- reaction MoI* + H* → Mo* + HI* on Mo/Si-terminated tetragonal MoSi2(110): optB88-vdW//rev-vdW-DF2 (remark: the same calculation in rev-vdW-DF2 missed its lab check; no saddle, and the path may rise further) activation energy along the proposed path, from separately adsorbed reactants 1.81 eV